Within r2SCAN, Zn at the Σ13 (510) symmetric tilt boundary with a [001] tilt axis in bcc molybdenum (substituting for Mo, 3.95 solute atoms per nm²) (remark: the solute changed the boundary's structure) is found to have a shortest Zn-Mo distance of 2.57 Å, a shortest Zn-Zn distance of 3.15 Å, a Bader charge of the Zn solute of -0.47 e and an expansion normal to the boundary, relative to the clean one of -0.20 Å.